First-principles data

Within r²SCAN+rVV10, Y,Ta-codoped polar orthorhombic Hf0.5Zr0.5O2 (Pca2₁) with 12.5% Y and 12.5% Ta on the cation sites (zero stress, single Hf12Zr12Y4Ta4O64 SQS, homogeneous polarization switching via the tetragonal phase) (remark: this method missed its lab check; real films switch at far lower fields) is found to have a forward-switching intrinsic E_c, from the steepest gradient of the energy–polarization path of 10.4 MV/cm and an intrinsic switching field from the maximum slope of the energy path, backward of 11.5 MV/cm. Within r²SCAN with HSE06 band edges + a hydrogenic model with r²SCAN's band mass, H on O's site in wurtzite ZnO [P63mc] (remark: the host's gap may be too narrow; this method missed its lab check) is found to have an E(+1/0) - E_VBM of 2.51 eV and an E_CBM - E(+1/0) of 0.03 eV. In the lab, ZnO (P63mc) shows a defect level below the conduction band of 30 meV (for H, donor, approximate, EPR) and a defect level below the conduction band of 45 meV (single crystal, for H, shallow donor, H on O site, hydrogen-annealed red sample, preliminary, Hall effect). an antiparallel HfS2 homobilayer switching from AbC AcB to AbC BaC stacking by interlayer sliding (P = 4 GPa along the layer normal, ABC notation starting at the bottom, uppercase for anion sites) was studied in DFT-LDA (remark: the same calculation in r2SCAN+rVV10 missed its lab check), where its shear soliton width (Frenkel-Kontorova model) equals 2.89 nm. an isolated pair of neutral Tc and Os atoms (lowest electronic state found, spin-unrestricted) was studied in scalar-relativistic r²SCAN, where its net number of unpaired electrons at 0.4 Å equals 3, its net number of unpaired electrons at 0.45 Å equals 5, its net number of unpaired electrons at 0.5 Å equals 5, its net number of unpaired electrons at 0.6 Å equals 5, its net number of unpaired electrons at 0.7 Å equals 5 and its net number of unpaired electrons at 0.9 Å equals 3. the gas-phase reaction TiCl3(NHEt) → TiHCl3 + HN=CHMe was studied in PBE0-D3(BJ), where its transition-state imaginary wavenumber (magnitude) equals 173 1/cm, its breaking C-H bond length in the transition state equals 1.987 Å, its breaking Ti-N bond length in the transition state equals 2.157 Å and its forming Ti-H bond length in the transition state equals 1.701 Å. the gas-phase reaction NiCl2(NCMe) → NiCl2 + MeCN (NCMe: acetonitrile) was studied in a collision-limit estimate on CCSD(T)//PBE0-D3(BJ) (remark: not checked against measurements; the program warned about an electronic state), where its log10 of the upper-bound first-order rate constant (s⁻¹) in the high-pressure limit at 200 °C equals 3.5, its log10 of the upper-bound first-order rate constant (s⁻¹) in the high-pressure limit at 300 °C equals 5.6 and its log10 of the upper-bound first-order rate constant (s⁻¹) in the high-pressure limit at 400 °C equals 7.0. Within LAK on r²SCAN geometries, an In atom (bonded to 5 O; 3.87 Å from the defect) at an O vacancy (charge 0; the missing O was bonded to 3 In; nearest metals In at 1.8 Å, In at 1.8 Å, In at 2.1 Å, Ga at 3.6 Å and Zn at 3.7 Å) in a-In–Ga–Zn–O with cation ratio In:Ga:Zn = 3:1:2 (remark: such values missed their lab check, which had only other elements; a learned potential made the glass) is found to have a ¹¹⁵In quadrupolar coupling constant C_Q of 240 MHz. The band of the rock of CH3 bonded to C (mixed with the rock of CH3 bonded to N; the highest in wavenumber of 3 such; 3 modes per cell) at the reacting site before the step O-H* + O-Hf(NEtMe)3* → (O)2Hf(NEtMe)2* + HNEtMe (earlier: Hf(NEtMe)4 binds at O-H and loses NEtMe as HNEtMe) on amorphous SiO2 surface model (OH coverage = 4.1 nm⁻²) (1.5 nm² supercell) was studied in r²SCAN+rVV10 (remark: such values missed their lab check in r2SCAN+rVV10; one small patch, and a learned potential made the glass), where its ω_harm (intensity-weighted mean) equals 1078 1/cm. gaseous SnMe3(vinyl) was studied in PBE0-D3(BJ), where its electric dipole moment equals 0.25 D, its HOMO level equals -7.40 eV, its computed ΔE_HOMO-LUMO equals 7.08 eV, its ZPE correction to the electronic energy equals 392.5 kJ/mol, its standard molar entropy at 298 K equals 437 J/(mol K) and its harmonic IR peak position of the most intense band equals 780 1/cm. Within LAK on r²SCAN geometries, an In atom (bonded to 5 O; to 6 O without the defect; 2.52 Å from the defect) at interstitial H (charge +1; as a hydroxyl; nearest metals In at 2.5 Å, In at 2.6 Å, In at 2.7 Å, In at 2.7 Å and In at 2.7 Å) in amorphous In2O3 (remark: such values missed their lab check, which had only other elements; a learned potential made the glass) is found to have a ¹¹⁵In quadrupolar coupling constant C_Q of 184 MHz. Within B2GP-PLYP-D3(BJ)//ωB97X-D3(BJ), the gas-phase dissociation Ir(Me-amd)(CO)2 → Ir(Me-amd)(CO) + CO (Me-amd: N,N'-dimethylacetamidinato) (remark: not checked against measurements) is found to have a D_0 of 3.00 eV. A surface O atom (bonded to H and 2 Ti, and to Mo of the adsorbate; 1.3 Å below the adsorbate-free surface's top heavy atom) beside the adsorbed product of the step O-H* + MoO2Cl2 → O-MoO2Cl* + HCl on hydroxylated anatase TiO2(001), with 4.7 terminal OH per nm² (coverage 0.78 per nm²) was studied in r²SCAN ΔSCF on r²SCAN+rVV10 geometries (remark: its lab check passed, but had no case like this; the real surface's full reconstruction is left out; the product may have lower forms), where its O 1s XPS binding energy referred to the vacuum level of the surface before adsorption and calibrated to a single measured peak equals 537.06 eV, its O 1s binding energy shift relative to the substrate peak equals 1.40 eV, its initial-state component of the O 1s binding energy shift with respect to the substrate line equals 0.36 eV and its final-state term of ΔE_B(O 1s) relative to the substrate peak equals 1.04 eV. polar Pca2₁ ZrO2 containing Fe on 18.8% of cation sites together with compensating O-site vacancies on 4.69% of O sites (zero stress, one Zr26Fe6O61 special quasirandom structure (SQS)) was studied in r²SCAN+rVV10, where its mass density ρ equals 5.726 g/cc and its effective polar vibrational mode frequency equals 261 1/cm. Within RPBE//rev-vdW-DF2, the dissociation of SiHN(C(CH3)(NCH(CH3)2))(CH(CH3)2)* into SiN(C(CH3)(NCH(CH3)2))(CH(CH3)2)* and H* on Co/Si-terminated CoSi(100) (remark: not checked against measurements) is found to have an energy change of the surface reaction, each species adsorbed on its own of -0.14 eV. Within transition-state theory on RPBE//r²SCAN+rVV10, the reaction GeH4(g) + H* → GeH3* + H2(g) (exchange with a surface group; the two bonds swap partners) at a surface Si atom on biaxially strained H-covered Si(001)-(2×1), ε = −3.0% (surface cell area 2.22 nm²) (remark: not checked against measurements; a lower path may exist) is found to have a lg(r/s⁻¹) per free surface site, gas → TS, 1 Torr, 400 °C of -17.8, a lg(r/s⁻¹) per free surface site, gas → TS, 1 Torr, 600 °C of -12.9, a lg(r/s⁻¹) per free surface site, gas → TS, 1 Torr, 800 °C of -9.7 and a lg(r/s⁻¹) per free surface site, gas → TS, 1 Torr, 1000 °C of -7.5. Within r²SCAN+rVV10, GaSe monolayer, free-standing, with one top-side Se point vacancy and one Bi atom (adatom binding site reached from the lower side) (remark: this method missed its lab check) is found to have a signed height from the midplane of the layer, positive above of -5.47 Å. Within a mean-field microkinetic model on RPBE//rev-vdW-DF2 (worse than guessing on published processes), RuAl deposition on aluminum-terminated RuAl(100) by thermal ALD with alternating exposures to Ru(C5H7O2)3 (first) and Al(C2H5)3 (doses: 10 Pa for 2 s then 100 Pa for 10 s, with 5 s purges, acac: acetylacetonate) (remark: this model missed its lab check; the model has no sink for the precursor's carbon, so any that stays limits growth; saturation is unsure, as dense layers rebuild the surface; no growth of RuAl, with solid C favoured; that may be false, as this functional puts deposition too far uphill) is found to have a net areal density of Al atoms added per cycle at 100 °C of 0.00 atoms/nm², a net areal density of Ru atoms added per cycle at 100 °C of 0.00 atoms/nm², a net areal density of Al atoms added per cycle at 200 °C of 0.00 atoms/nm² and a net areal density of Ru atoms added per cycle at 200 °C of 0.00 atoms/nm². The 14 Zn atoms in amorphous In-Ga-Zn oxide (In:Ga:Zn = 3:1:1) (defect-free, quenched sample 3) was studied in r²SCAN (remark: not checked against measurements; a learned potential made the glass), where its average initial-state chemical shift in Zn 1s binding energy for the 12 sites that are 4-fold coordinated by oxygen, referenced to the mean over all zinc sites equals 0.02 eV. Within scalar-relativistic r²SCAN, an isolated pair of neutral Bi atoms (lowest electronic state found, spin-unrestricted) (remark: spin-contaminated, so the true ground state's may differ) is found to have a net number of unpaired electrons at 0.7 Å of 0.00, a net number of unpaired electrons at 0.9 Å of 0.00 and a net number of unpaired electrons at 2.6 Å of 0.00. the gas-phase negative-ion formation process FeBr + e⁻ → Br⁻ + Fe was studied in B2GP-PLYP-D3(BJ)//ωB97X-D3(BJ) (remark: not checked against measurements; a ground state's spin is unsure), where its thermochemical reaction threshold ΔE(0 K) equals -0.43 eV. Within CCSD(T)//ωB97X-D3(BJ), the reaction SnH2(CH=CH2)(g) + e⁻ → SnH2⁻(g) + C2H3(g) (remark: not checked against measurements) is found to have a thermochemical reaction threshold ΔE(0 K) of 0.88 eV. Chemical (antisite) disorder in Al2Cu [I4/mcm, #140] (long-range order parameter S = -0.01, with 1 fully ordered and 0 fully disordered, static lattice, directionally averaged) was studied in r²SCAN + Kubo-Greenwood on PBEsol geometries (remark: not checked against measurements; the lattice partly rebuilt itself on relaxing; a cell changed shape, which a film might not allow), where its residual electrical resistivity equals 48.2 uOhm cm. Within ωB97M-V//ωB97X-D3(BJ), the gas-phase reaction WCl5 + Si(OCH3)(OSiH3)3 → W(OSi(OSiH3)3)Cl4 + CH3Cl (second reactant: a molecular model of a methoxy group; surface modeled: silica) (remark: not checked against measurements; strong spin-orbit coupling is left out) is found to have an enthalpy change of the reaction at 298 K of -80.4 kJ/mol, a ΔG of reaction at 100 °C and 1 bar of -64.5 kJ/mol, a ΔG of reaction at 200 °C and 1 bar of -60.8 kJ/mol, a ΔG of reaction at 300 °C and 1 bar of -57.3 kJ/mol and a ΔG of reaction at 400 °C and 1 bar of -53.9 kJ/mol. Within B3LYP-D4/C-PCM, the B(OH)2-NHSiH3 cluster model of SiBN at the second transition state of boron–nitrogen bond scission by HF2⁻ in aqueous medium (3 further explicit waters, etchant at 1 mol/L, associative path; at this point: 2 H transfers) is found to have a B–N_LG distance (LG: leaving group) of 1.577 Å and a magnitude of the imaginary vibrational frequency of 783 1/cm. An O atom (bonded to 2 In and 2 Zn; 3.56 Å from the defect) at interstitial H (charge -1; as a hydroxyl; nearest metals In at 2.7 Å, In at 2.8 Å, In at 2.8 Å, Ga at 2.8 Å and Ga at 2.9 Å) in reduced-density amorphous InGaZnO4 (ρ = 4.75 g cm⁻³) was studied in r²SCAN (remark: such values missed their lab check; a learned potential made the glass; it may ionize in a larger cell; metals trap two of the electrons, and in HSE06 such forms are almost never as stable as charge +1; includes a lasting rearrangement of the glass), where its C_Q (e²qQ/h) of ¹⁷O equals -3.06 MHz and its quadrupole asymmetry parameter η equals 0.50. a free-standing cubic (P-43m) HfO2(111) slab with 3 cation layers (bare slab, symmetry preserved) was studied in r²SCAN+rVV10 (remark: not checked against measurements; keeps its phase only while its symmetry is held), where its surface formation energy (mean of both faces) equals 1.5 J/m², its relative energy with the bulk monoclinic (P21/c) phase set to zero equals 834.7 meV per cation, its relative energy (vs. this slab's lowest-energy structure found) equals 4 meV per cation and its absolute vacuum-level difference between the two surfaces equals 0.03 eV. Al-substituted wurtzite ZnO (cation-site fraction 12.5%) with compensating cation vacancies (cation-site fraction 6.25%) (zero stress, one Zn39Al6O48 special quasirandom structure (SQS)) was studied in r²SCAN+rVV10 (remark: the same calculation in HSE06 missed its lab check), where its computed E_g (counting any defect levels) equals 1.4 eV. the reaction Ru(CH2CHCHCH2)(PhEt)* + O* → Ru(CH2CHCHCH2)* + cyclo[C(CH2CH3)CH(O)CHCHCHCH]* on Ru(10-15) (PhEt: ethylbenzene) was studied in optB88-vdW//rev-vdW-DF2 (remark: the same calculation in rev-vdW-DF2 missed its lab check; the path may rise further; a much lower path may exist; only an estimate, as no saddle converged), where its activation barrier with respect to the separately adsorbed reactants equals 3.22 eV. Within r²SCAN with a full core hole, an O atom (neighbours In at 2.06 Å (which has 4 O), Zn at 2.10 Å (4 O), In at 2.19 Å (6 O), In at 2.32 Å (5 O)) in a-In–Ga–Zn–O with cation ratio In:Ga:Zn = 5:1:6 (sample 4, generated by quenching, no defect introduced, smeared by 1 eV, energy axis anchored to the peak position measured for ZnO) (remark: such values missed their lab check; a learned potential made the glass) is found to have an O K-edge XANES onset energy at σ = 0.25 Mb of 531.07 eV, a centroid energy of the O K-edge absorption spectrum between 528 and 548 eV of 538.31 eV, an energy of the 1st of 2 peaks in the oxygen K-edge X-ray absorption spectrum of 532.9 eV and an O K-edge XAS peak position (peak 2 of 2) of 538.2 eV. Within r²SCAN+rVV10, Zn and Si co-doped wurtzite GaN (8.33% and 8.33% of cation sites, respectively) ((0001) thin film under +2% biaxial strain, one quasirandom Ga40Zn4Si4N48 supercell) (remark: not checked against measurements) is found to have a low-frequency dielectric constant for E ⊥ c, clamped cell of 10.53 and an ε_zz (static, z ∥ c) at constant strain of 11.13. Al,Ta-codoped polar orthorhombic HfO2 (Pca2₁) with 6.25% Al and 6.25% Ta on the cation sites (film orientation (001), biaxial strain -2%, alloy model: one Hf28Al2Ta2O64 SQS, domain state: single, tensor axes: 1 = long axis, 3 = P direction from the fluorite reference) was studied in GGA-PBEsol (remark: not checked against measurements), where its stiffness matrix element C11 equals 436 GPa, its stiffness matrix element C22 equals 399 GPa, its stiffness matrix element C33 equals 409 GPa, its stiffness matrix element C23 equals 150 GPa, its stiffness matrix element C13 equals 132 GPa and its stiffness matrix element C12 equals 187 GPa. one Mn atom on substrate-free monolayer 1H-MoSe2 with a Mo-centred vacancy including three of its first-shell Se atoms (cut from the top face) was studied in r²SCAN+rVV10 (remark: this method missed its lab check), where its adsorption energy at the most stable site, relative to the isolated atom (positive = bound) equals 4.26 eV, its adsorption energy at the most stable site relative to bulk Mn, negative if more stable than the bulk equals -0.80 eV and its energy at the most stable site relative to an adatom on the pristine sheet equals -3.37 eV.